| Crystal | Symmetry | Case | experiment | Method | Calculated max. energy gap near E_F [eV] | Calculated occupied-unoccupied gap [eV] | Cell spin magnetic moment [Bohr magnetons] | Maximum local spin moment [Bohr magnetons] |
|---|---|---|---|---|---|---|---|---|
| MgZnO2 | No. 156 | nitrogen substituting for oxygen (site 2 of 6), 4.17% N | Mg0.5Zn0.5O (alloy): band gap = 4.5 eV (film, metastable solid solution) | HSEsol | 1.761 | 0.000 | 1 | 0.462 |